Formula	Space group	Method	Result
NiSb2Sm	P4/nmm, tetragonal	r2SCAN	absorption cross section per particle volume (C_abs/V) for a small sphere immersed in water, 400 to 700 nm 18 μm²/μm³; absorption cross section per particle volume (C_abs/V) for a small sphere immersed in water, 700 to 1350 nm 6.1 μm²/μm³
Au2NbPd9	P4/mmm, tetragonal	r2SCAN	4d orbital population per Nb atom (occupied states) 3.9; Nb 4d-band center vs. EF (occupied states) -3.40 eV; 4d orbital population per Pd atom (occupied states) 9.3; Pd 4d-band center vs. EF (occupied states) -2.68 eV; 5d orbital population per Au atom (occupied states) 9.7; Au 5d-band center vs. EF (occupied states) -4.07 eV
Rb4STe	P4/mmm, tetragonal	r2SCAN+rVV10	closest Rb–S contact distance 3.41 angstrom; closest Rb–Te contact distance 3.60 angstrom
CrInLa3S7	P1, triclinic	r2SCAN	average volume per atom 23.8 Å³ per atom
As4CuIr3Sr2	P-4m2, tetragonal	r2SCAN	average volume per atom 18.9 Å³ per atom
AcO8Sr3V2	C2, monoclinic	r2SCAN+U shifted to the HSE06 gap	calculated absorption onset energy minus bandgap 0.25 eV; photon energy at which the direct absorption coefficient reaches 10 μm⁻¹ 1.88 eV; α_direct at λ = 589 nm 17 per μm; ideal solar conversion efficiency of a 0.5 micron thick PV cell without phonon-assisted absorption 20.4 %
C5Nb5Zr	C2/m, monoclinic	r2SCAN	imaginary part of the interband dielectric function at 3 eV 13; imaginary part of the interband dielectric function at 5 eV 12
Ca3I2N2Sr	P3m1, trigonal	HSE06	calculated band-gap energy 3.23 eV
Sr2Au4GaSn3	P-4m2	r2SCAN	absorption cross section per particle volume (C_abs/V) for a small sphere immersed in water, 400 to 700 nm 23 μm²/μm³; absorption cross section per particle volume (C_abs/V) for a small sphere immersed in water, 700 to 1350 nm 5.8 μm²/μm³
CrGe2Ti2	P4/mbm, tetragonal	r2SCAN	unscreened plasma frequency 2.83 eV; Fermi velocity vF (rms) 2.65 ×10⁵ m/s; λ × ρ0 17.2 ×10⁻¹⁶ Ω m²; min. plasma freq. 2.52 eV; max. plasma freq. 3.36 eV; ρλ along the most favorable axis 13.6 ×10⁻¹⁶ Ω m²
K3PaSr2Te6	C2/m, monoclinic	r2SCAN+rVV10 shifted to the HSE06 gap	refractive index at 589 nm nearly normal to the ab plane 2.50; refractive index nb at 589 nm 2.64; refractive index n at 3° from [100] (λ = 589 nm) 2.64
F5O7V4	P1, triclinic	r2SCAN+U shifted to the HSE06 gap	long-wavelength index of refraction 2.13; electronic contribution to the dielectric constant 4.52; refractive index n (λ = 589 nm) 2.36; zero-frequency electronic birefringence Δn(0) 0.730; double refraction for 589 nm light 1.150; photon energy at which the direct absorption coefficient reaches 1 μm⁻¹ 2.57 eV